DFT results

1. monoclinic HfO2 (P21/c), Lu on Hf's site next to Nb on Hf's site, charge -1, spin 1/2, about C1 symmetry, nucleus: Nb with 7 O at 2.00 to 2.27 Å, part of the defect and with the most spin: PBEsol on HSE06 geometries spin density integrated over the atom's Voronoi cell 0.678 electrons